When a nanosheet of In$_{6}$Se$_{5}$S (biaxially strained in plane by -1.2%) is calculated with HSE06@PBE (remark: doubtful), the ionization energy is 6.6 eV.